Calculated properties

Within r2SCAN, averaged at 300 K, KTlCu2O2 (Imm2) is found to have a mean hole mass of 1.449 mₑ. LaI3 (Cmcm) was studied in r2SCAN+rVV10, averaged at 300 K, where its mean hole mass equals 0.69 mₑ. Within r2SCAN+rVV10, averaged at 300 K, BaHfSe3 (Pnma) is found to have a mean hole mass of 0.63 mₑ. orthorhombic Zn2GeO4 (Pbam, No. 55) was studied in r2SCAN, averaged at 300 K, where its mean hole mass equals 2.261 mₑ. Within r2SCAN, averaged at 300 K, monoclinic CaWN3 (C2/m, No. 12) is found to have a mean hole mass of 1.16 mₑ. Within a calculation of effective masses (r2SCAN on HSE06's structure, without spin-orbit coupling), CdGeTeO6 (P312) is found to have a mean hole mass of 3.21 mₑ, a density-of-states mass of the electrons of 0.29 mₑ, an electron mass in the lightest direction of 0.28 mₑ, an electron mass in the heaviest direction of 0.34 mₑ, an electrons' distance to the next band at their edge of 3.89 eV and a density-of-states mass of the holes of 4.59 mₑ. tetragonal Ca2ZnN2 (I4/mmm, No. 139) was studied in r2SCAN, averaged at 300 K, where its mean hole mass equals 1.08 mₑ. Within r2SCAN+rVV10, averaged at 300 K, trigonal Ge2HI (P3m1, No. 156) is found to have a mean hole mass of 0.77 mₑ.